Computed values

Calculations on (001)-oriented polar orthorhombic Hf0.5Zr0.5O2 (space group Pca2_1) between short-circuited (110)-oriented molybdenum electrodes (8 cation planes thick, ordered alloy, bcc Mo strained to fit the film, abrupt single-domain model, polarization counted from cubic fluorite, with Ta in place of all the outermost cations and 1/2 O added for each outermost cation at its top interface, polarized toward the top interface) with r²SCAN+rVV10 (remark: not checked against measurements) yield an electric field across the film thickness (negative when opposing the polarisation) of -1.3 MV/cm.
Calculations on (001)-oriented polar orthorhombic HfO2 (space group Pca2_1) between short-circuited (110)-oriented tungsten electrodes (8 cation planes thick, bcc W strained to fit the film, abrupt single-domain model, polarization counted from cubic fluorite, with 1/2 H added for each outermost cation at its top interface, polarized away from the top interface) with RPBE on r²SCAN+rVV10 geometries (remark: not checked against measurements) yield an electric field across the film thickness (negative when opposing the polarisation) of 1.7 MV/cm.